Computed values

| crystal | case | method | remark | result |
|---|---|---|---|---|
| tetragonal (P42/nmc) HfO2 with La on 9.38% of the cation sites and V on 9.38% of the cation sites | stress-free, one quasi-random Hf26La3V3O64 cell | r2SCAN+rVV10 | the tetragonal cell is distorted, and is tetragonal only on average | density 9.484 g/cm³; effective infrared-active mode frequency 235 1/cm |
| 4H-SiC:O (P63mc, 1.56% of Si sites, [O] = 7.6×10²⁰ cm⁻³) | periodic array of neutral dopants, site beside 4 C (hexagonal), at the undoped r2SCAN lattice, site symmetry m, no spin-orbit coupling | HSE06 on r2SCAN geometries | not checked against measurements; another form is close in energy, and other methods may prefer it | folding-corrected conduction band slope dE/dk relative to the undoped band's, at the energy one electron per dopant would fill up to 0.99; spectral weight retained by the unfolded CB at the energy that one electron per dopant would fill it to 81 %; O character of the conduction band at the Fermi level corresponding to one electron per dopant 0.9 %; pre-doping CB weight on the replaced atom at EF for 1 e⁻ per dopant 1.1 % |
| interfacial O-vacancy–NH complex at the orthorhombic Hf₀.₅Zr₀.₅O₂(100)/amorphous Al₂O₃ interface | 0.7 Å into the amorphous Al2O3 from interface 1 | r2SCAN meta-GGA | one site in one model; a lower structure may be missing; not checked against measurements | passivation reaction energy (negative if exothermic) exchanging atoms with N2 molecules and H2 molecules (Fermi level at mid-gap of orthorhombic Hf0.5Zr0.5O2) 0.22 eV; passivation reaction energy (negative if exothermic) from NH3, releasing H2 (Fermi level at mid-gap of orthorhombic Hf0.5Zr0.5O2) 1.21 eV |
| O interstitial at the SiO₂/Si₀.₅Ge₀.₅(001) interface (Si₀.₅Ge₀.₅ strained to Si) | 3.7 Å into the amorphous SiO2 from interface 2, bonded to 1 O + 1 Si at charge 0, bonded to 2 Si at charge -2 | HISS | one site in one model; one charge is only metastable; not converged with the cell's size; its depth differs with its charge; the same calculation in HSE06 missed its lab check | Et − Ev (0/-2), Si₀.₅Ge₀.₅ -0.18 eV; Et − Ev (-1/-2), Si₀.₅Ge₀.₅ -0.11 eV |
| clean Co(0001) | Cl atom (bonded to B, and to Co of the surface; one of 3 alike) of intact adsorbed BCl3, coverage 1.19 per nm² | r2SCAN ΔSCF on r2SCAN+rVV10 geometries | not checked against measurements; at best metastable, as a reacted form is lower | Cl 2p3/2 BE shift (after adding the work function of the surface without adsorbates, reference: Cl attached to B in BCl₃ vapor) -2.86 eV; Cl 2p3/2 BE shift, initial-state part (adsorbate-free surface WF added, reference: Cl bonded to B in gas-phase BCl₃) 0.39 eV; Cl 2p3/2 BE shift due to final-state effects, referenced to Cl bound to B in BCl₃ vapor (WF of the adsorbate-free surface added to the BE) -3.25 eV |
| low-density non-crystalline InGaZnO₄ (mass density 4.75 g/cm³) | O atom (neighbours Ga at 1.90 Å (which has 4 O), In at 2.13 Å (5 O), In at 2.23 Å (6 O), In at 2.43 Å (6 O)), defect-free, quenched sample 8, rearranged to a lower form, 1 eV broadening, energy scale calibrated to ZnO's measured peak | r2SCAN with a full core hole | such values missed their lab check; a learned potential made the glass | O K-edge absorption threshold (taken at a cross-section of 0.25 Mb) 531.95 eV; absorption-weighted mean photon energy ⟨E⟩ at the O K edge from 528 to 548 eV 538.51 eV; position of the 1st of 4 absorption peaks at the O K edge 533.5 eV; energy of the 2nd of 4 maxima in the oxygen K-edge X-ray absorption spectrum 534.6 eV; O K-edge XANES peak position (peak 3 of 4) 539.9 eV; O K-edge NEXAFS peak position (4th of 4) 546.4 eV |
| hexagonal lanthanum(III) oxide | Ge_{La}-Ge_{La}, charge -1, spin 1/2, about C1 symmetry, nucleus: La with 7 O at 2.30 to 2.93 Å, 3.82 Å from the atom with the most spin | DD-PBE0 on HSE06 geometries | this charge is never the stable one; the isotropic part lacks core polarization | A_iso(¹³⁹La) 32.4 MHz; axial component T of the ¹³⁹La A-tensor (A∥ = a_iso + 2T) 2.53 MHz |
| a-In-Zn-O (cation ratio In:Zn = 1:3) | In atom (neighbours O at 2.06, 2.08, 2.10, 2.18 and 2.30 Å; nearest metal Zn at 3.04 Å), defect-free, quenched sample 5 | r2SCAN ΔSCF | not checked against measurements; a learned potential made the glass | In 3d BE shift vs. mean In BE of the defect-free film 0.00 eV |